Q: What does DFT (r2SCAN) give for SrZr4As6O24 (space group R-3)?
A: The formation energy per atom is -2.33 eV per atom.

Q: What does DFT (r2SCAN) give for Cr5GaSe8 (space group F-43m)?
A: The formation energy per atom is -0.81 eV per atom.

Task: estimate the r2SCAN+rVV10 result for HgCdTe2 (space group Cm).
Answer: formation energy per atom -0.33 eV per atom

Task: estimate the r2SCAN+U result for NiBF5 (space group C2/c).
Answer: formation energy per atom -2.72 eV per atom

Q: What does DFT (r2SCAN) give for Zn2SrAs2 (space group P-3m1)?
A: The formation energy per atom is -0.81 eV per atom.

Task: estimate the r2SCAN+rVV10 result for PuBr3 (space group C2/m).
Answer: formation energy per atom -1.94 eV per atom
Experiment gives PuBr3 (Cmcm) a formation enthalpy of -187.7 kcal/mol (298 K).

Task: estimate the r2SCAN+rVV10 result for WSn3O6 (space group C2/c).
Answer: formation energy per atom -1.80 eV per atom

Q: What does r2SCAN+rVV10 give for Bi2OF4 (space group C2/c)?
A: The formation energy per atom is -2.40 eV per atom.

Task: estimate the DFT (r2SCAN) result for potassium barium phosphate (space group Pnma).
Answer: formation energy per atom -2.90 eV per atom

Task: estimate the r2SCAN+U result for cubic sodium tungsten bronze (WNaO3).
Answer: formation energy per atom -2.18 eV per atom

Task: estimate the DFT (r2SCAN) result for CdGeAsP (space group Cc).
Answer: formation energy per atom -0.16 eV per atom

Q: What does r2SCAN+rVV10 give for strontium arsenide (space group Pnma)?
A: The formation energy per atom is -1.36 eV per atom.
Experiment gives Sr3As2 (phase not stated) a formation enthalpy of -147.3 kcal/mol (298 K).

Q: What does DFT (r2SCAN) give for TaNb2O6 (space group P42/mnm)?
A: The formation energy per atom is -2.81 eV per atom.

Task: estimate the DFT (r2SCAN) result for CrMnAgS4 (space group Imma).
Answer: formation energy per atom -0.78 eV per atom

Q: What does DFT (r2SCAN) give for Nb14Ba4O23 (space group Cmmm)?
A: The formation energy per atom is -2.75 eV per atom.

Q: What does r2SCAN+rVV10 give for copper carbodiimide (space group Cmcm)?
A: The formation energy per atom is 0.27 eV per atom.